* hydroxylated monoclinic ZrO2(-111), with 4.5 bridging OH per nm², reaction [C5H7O2]* + Zr(NMe2)4 → NMe2* + [C5H7O2]Zr(NMe2)3* (Zr(NMe2)4 = tetrakis(dimethylamido)zirconium) at a full inhibitor layer of acetylacetone (enol) (bound by Hacac + OH* → C5H7O2* + H2O; 3.0 per nm²), 1.33 nm² cell: optB88-vdW//r²SCAN+rVV10 (remark: not checked against measurements; other bonds change too) E(adsorbed products) − E(separated reactants) 1.39 eV
* clean TiN(100) surface, reaction [C2H6N]* + Mo(cht)(CO)3 → [C2H6N]Mo(cht)(CO)2* + CO (Mo(cht)(CO)3 = tricarbonyl(cycloheptatriene)molybdenum) at a full inhibitor layer of bis(dimethylamino)dimethylsilane (bound by SiMe2(NMe2)2 → SiC4H12N* + C2H6N*; 1.1 per nm²), less one molecule per cell,, 1.78 nm² cell: rev-vdW-DF2//r²SCAN+rVV10 (remark: not checked against measurements; other bonds change too) E(adsorbed products) − E(separated reactants) -0.08 eV, overall reaction energy, separated reactants to separated products 0.82 eV
* a-SiO2 with 4.1 F/nm², reaction F* + MoOCl4 → Cl* + MoOFCl3, 1.45 nm² cell: HSE06-D3(BJ)//r²SCAN+rVV10 (remark: not checked against measurements; one patch of a glass that a learned potential made; the slab has a lower form) E(adsorbed products) − E(separated reactants) -0.03 eV, overall reaction energy, separated reactants to separated products 0.43 eV, energy cost of desorbing the volatile by-product 0.46 eV
* a-TiO2 slab with 4.1 surface OH per nm², reaction [C5H7O2]* + TiCl4 → Cl* + [C5H7O2]TiCl3* at a full inhibitor layer of acetylacetone (enol) (bound by Hacac + OH* → C5H7O2* + H2O; 2.0 per nm²), less one molecule per cell,, 1.46 nm² cell: rev-vdW-DF2//r²SCAN+rVV10 (remark: not checked against measurements; one patch of a glass that a learned potential made) E(adsorbed products) − E(separated reactants) -0.15 eV